Computed values

Q: What does r2SCAN+rVV10 and r2SCAN give for AsS2Sb2 (C2/m, No. 12)?
A: The mean optical dielectric constant is 14.55.

Q: What does DFT-r2SCAN give for AgCdCuS4Si (I-4, No. 82)?
A: The 298 K rms displacement ⟨u_c²⟩^(1/2) of silver atoms is 0.166 Å, the square root of the mean-square displacement (MSD) of Ag along an axis normal to c at 298 K is 0.156 Å, the 298 K rms displacement ⟨u_c²⟩^(1/2) of copper atoms is 0.130 Å, the square root of the mean-square displacement (MSD) of Cu along an axis normal to c at 298 K is 0.141 Å, the 298 K rms displacement ⟨u_c²⟩^(1/2) of cadmium atoms is 0.143 Å and the square root of the mean-square displacement (MSD) of Cd along an axis normal to c at 298 K is 0.123 Å.